Simulation summary

At the r2SCAN+rVV10 level, a R-3c Al2O3(0001)/1L InSe stack (remark: this method missed its lab check) shows a total (electronic + ionic) out-of-plane dielectric constant of the film of 11.3. At the r2SCAN level, HfGe2 on F-terminated diamond(110) shows an interface energy per unit area of -3.23 J/m^2. According to r2SCAN+rVV10, a Pnma PtSi(011)/R-3m MgAl2Se4(0001) stack (remark: this method failed a lab check: work of separation) has a work of separation (WoS) of 0.28 J/m^2. According to a dielectric-dependent hybrid + SOC, LaGa0.75Sc0.25O3/LaScO3 grown on SrSnO3(001) (remark: this method failed a lab check: barrier for electrons) has a conduction-band edge of LaScO3 above that of LaGa0.75Sc0.25O3 of -0.016 eV. According to r2SCAN+rVV10, a Td-MoTe2 contact to 1L PtTe2 has an unrelaxed interfacial cleavage energy of 0.257 J/m^2, an interfacial separation d_int of 3.521 Å, a work function Φ of the contact of 4.813 eV and a change in vacuum level upon adsorption of the 2D material of -0.050 eV. According to r2SCAN+rVV10, a P63mc CdBr2(0001) [4H polytype]/P-3m1 HfS2(0001) stack has a work of separation (WoS) of 0.20 J/m^2, a shortest distance across the interface of 3.48 Å and a potential step due to the interface dipole of -0.05 eV. At the r2SCAN+rVV10 with HSE06 band edges level, a WSeTe/phosphorene heterobilayer (remark: this method failed a lab check: barrier for holes) shows a valence-band edge of phosphorene above that of WSeTe of -0.643 eV. According to r2SCAN+rVV10, an I-42d ZnCN2(110)/Pm-3m SrTiO3(110) stack has a work of separation (WoS) of 0.89 J/m^2, a shortest distance across the interface of 1.97 Å and a potential step due to the interface dipole of 1.38 eV. At the r2SCAN level, P in place of Si at the interface of SiO2 on Si(111), abrupt model (1.95×10¹⁴ per cm²) (remark: an idealized interface; this method failed its lab check) shows a segregation energy from bulk Si of -0.28 eV. At the r2SCAN level, Ag on SiGe(001) shows an interface energy per unit area of 0.82 J/m^2. According to r2SCAN+rVV10, a P-6m2 InSe(0001)/P4mm PbTiO3(100) stack has a work of separation (WoS) of 0.34 J/m^2, a shortest distance across the interface of 3.05 Å and a potential step due to the interface dipole of -0.06 eV. At the a dielectric-dependent hybrid + SOC level, NaTaO3/KNbO3 grown on NaTaO3(001) (remark: this method failed a lab check: barrier for electrons) shows a conduction-band edge of KNbO3 above that of NaTaO3 of -1.183 eV. At the r2SCAN+rVV10 level, a P42/mnm MoO2(100)/R-3 La4Ti3O12(0001) stack shows a shortest distance across the interface of 2.64 Å and a potential step due to the interface dipole of 0.79 eV. At the r2SCAN+rVV10 level, a Fd-3m TiW(100) [bcc (100)]/P42/mnm SnO2(100) stack shows a shortest distance across the interface of 1.89 Å and a potential step due to the interface dipole of -1.91 eV. At the r2SCAN with hybrid band edges level, a film of a-Si0.8Hf0.2O2 on SiGe (remark: a learned potential made the glass; this method failed its lab check) shows a conduction band discontinuity (Si0.8Hf0.2O2 relative to SiGe) of 3.393 eV and a valence band discontinuity (hole barrier) of 4.682 eV. According to r2SCAN+rVV10 with HSE06 band edges, the Fm-3m LiI(110)/I-42d AgGaSe2(101) heterojunction has a valence-band edge of LiI above that of AgGaSe2 of -0.88 eV and a conduction-band edge of LiI above that of AgGaSe2 of 2.69 eV. According to r2SCAN, the interface between CrB and β-Ga2O3(100) has an interface energy per unit area of 2.08 J/m^2. At the r2SCAN+rVV10 level, an Im-3m Nb(100)/Fm-3m SrS(100) stack shows a shortest distance across the interface of 2.64 Å and a potential step due to the interface dipole of 1.60 eV. At the r2SCAN+rVV10 with HSE06 band edges level, I-42d ZnSiAs2(110) on I-42d AgGaS2(110), fit 2 (remark: this method missed its lab check) shows a valence-band edge of ZnSiAs2 above that of AgGaS2 of 0.95 eV and a conduction-band edge of ZnSiAs2 above that of AgGaS2 of 0.37 eV. According to r2SCAN, N_Si substitutional impurity at the NiSi(101)∥Si(111) interface (areal density 1.95 × 10¹⁴ cm⁻²) (remark: another sort of site lies lower; an idealized interface; this method failed its lab check) has a substitutional impurity energy in the bulk of the silicon, referenced to the principal interfacial site of 2.33 eV, an energy of an interstitial in bulk Si relative to the main interface site of 2.29 eV, a substitutional dopant energy in the sixth silicon atomic layer from the interface, referenced to the primary interface site of 2.30 eV, an energy for Si-site substitution in the third atomic layer of Si with respect to the main interfacial site of 2.03 eV, an E(Si site, 1st atomic layer of Si) − E(main interface site) of 1.03 eV and a site energy w.r.t. the main interface site (substituting for Si, 1st NiSi atomic layer) of 0.00 eV. At the r2SCAN+rVV10 with HSE06 band edges level, the I-42d CuAlTe2(103)/I-42d AgAlSe2(103) heterojunction, coincidence cell 3 (remark: not checked against measurements) shows a valence-band edge of CuAlTe2 above that of AgAlSe2 of 1.00 eV and a conduction-band edge of CuAlTe2 above that of AgAlSe2 of 0.80 eV. At the HSE06 + SOC level, Cd0.9375Mg0.0625S/InAs0.1875P0.8125 grown on InP(110) (remark: this method failed a lab check: barrier for electrons) shows a conduction-band edge of InAs0.1875P0.8125 above that of Cd0.9375Mg0.0625S of 0.097 eV. At the r2SCAN+rVV10 with dielectric-dependent hybrid r2SCAN band edges level, the F-43m InP(110)/F-43m CdS(110) heterojunction (remark: this method missed its lab check) shows a conduction-band edge of InP above that of CdS of 0.06 eV. When the interface of CdS with InP is measured, the conduction band offset is 0.56 eV (InP's edge is the higher). At the r2SCAN+rVV10 with dielectric-dependent hybrid r2SCAN band edges level, F-43m InP(110) on F-43m ZnSe(110) (remark: this method missed its lab check) shows a conduction-band edge of InP above that of ZnSe of -0.45 eV.